Computed values

compound  symmetry  case  functional  frequency of the lowest Γ-point optical mode (negative values denote imaginary frequencies) [cm⁻¹]
Cu2HgPbS4  I-42m  at 4 GPa  r2SCAN  39.37
CaCoPtO6  P312  -  PBEsol  158.7